* ordered Cd0.75Hg0.25Se0.75Te0.25 (#8): PET-MAD-S 1.6 (machine-learned potential) E_f -0.59 eV per atom
* Cu2NiSc3 (#65), +3% equibiaxial strain in (001): r2SCAN lowest zone-centre optic mode frequency (negative when imaginary) 32.42 cm-1
* GaLiTiZn (#47): r2SCAN+D3(BJ)-ATM cell volume per atom 14.8 Å³/atom
* ordered Zn0.2Cd0.8S0.2Se0.8 (#44), +1.5% [100]/[010] shear strain: HSE06 lowest zone-centre optic mode frequency (negative when imaginary) 37.01 cm-1
* BaNb2O8Ti (#12): SevenNet-l3i5+D3(BJ) (machine-learned potential) lowest zone-centre optic mode frequency (negative when imaginary) 19.28 cm-1
* Br3Ca3Sb (#221): TASK average electron effective mass 0.46 mₑ
* PtS6Sn2 (#164): rev-vdW-DF2 B_0 42 GPa
* ordered Ta0.125Nb0.875 (#123): HSE06 lowest zone-centre optic mode frequency (negative when imaginary) 97.92 cm-1
* ordered SnSe0.25Te0.75 (#166): r2SCAN density ρ 6.279 g/cc, mean nearest-neighbour (NN) spacing 3.124 angstrom, lattice parameter a 4.445 angstrom, lattice parameter c 43.42 angstrom, ⟨d⟩ from the Sn site to its 6 NNs 3.141 angstrom
* MgZrIrIn (F-43m): PET-OMat-S (machine-learned potential) cell volume per atom 18.2 Å³/atom
* Be5MgS2Te4 (#156): CHGNet 0.3.0+D3(BJ) (machine-learned potential) lowest zone-centre optic mode frequency (negative when imaginary) 13.97 cm-1
* AgAl7Y2 (#115): PET-MAD-S 1.6 (machine-learned potential) cell volume per atom 19.7 Å³/atom
* SnTe2 (#164): LDA cell volume per atom 29.6 Å³/atom
* Ti3MoAl2 (P-3m1): r2SCAN (remark: doubtful) bulk resistivity at room temperature 62.3 μΩ·cm
* Mg2RaS2Se (#71): HSE06 lattice parameter a 4.216 angstrom, unit-cell parameter b 5.313 angstrom, lattice parameter c 13.32 angstrom, density ρ 4.651 g/cc, mean nearest-neighbour (NN) spacing 2.666 angstrom, mean interatomic distance between sulfur and its 2 nearest neighbouring atoms 2.500 angstrom
* CsKNa2Se2 (P4mm): HSE06 E_f -1.19 eV per atom